Computed values

We ran r2SCAN+rVV10 on orthorhombic AsIn2O8V (Amm2, no. 38) and found that its ρ_calc is 5.10 g/cm³, its energy above the convex hull of competing phases is 16 meV atom⁻¹ and its cohesive energy is 4.98 eV per atom.

We ran r2SCAN+rVV10 on rhombohedral BePoTe3Zn3 (R3m, no. 160) and found that its ρ_calc is 6.04 g/cm³, its energy above the convex hull of competing phases is 30 meV atom⁻¹ and its cohesive energy is 2.78 eV per atom.